Compound & Symmetry & System & Functional & Remark & Nitrogen-14 hyperfine interaction tensor eigenvalue closest to zero [MHz] & ¹⁴N principal hyperfine coupling constant (middle by magnitude) [MHz] & Largest-magnitude principal value of the ¹⁴N hyperfine tensor [MHz] & Part of the ¹⁴N hyperfine constant a_iso due to core-electron spin polarization [MHz] \\
\hline
h-BN & P63/mmc & Be on B's site next to Be on B's site, at the measured lattice, charge -1, spin 1/2, about C2 symmetry, nucleus: N with 1 B at 1.41 Å and 2 Be at 1.58 Å, with the most spin & HSE06 & - & -17.7 & -18.5 & 86.8 & -34.1 \\
gallium nitride (GaN) & - & Mn–N complex (Mn(Ga)–N(i)), charge 0, spin 5/2, about C1 symmetry, nucleus: N with 1 N at 1.30 Å, 1 Ga at 1.85 Å and 1 Mn at 1.89 Å, part of the defect, 1.89 Å from the atom with the most spin & HSE06 & a state with opposed spins is lower; not HSE06's ground state & -1.67 & -5.10 & 18.3 & -5.30 \\
aluminum nitride (AlN) & - & Ga–Ge complex (GaAl–GeAl), charge 0, spin 1/2, about Cs symmetry, nucleus: N with 3 Al at 1.86 to 1.90 Å and 1 Ge at 1.97 Å, 1.97 Å from the atom with the most spin, mean of 2 alike & HSE06 & this charge is never the stable one & 72.8 & 72.9 & 91.7 & -5.00 \\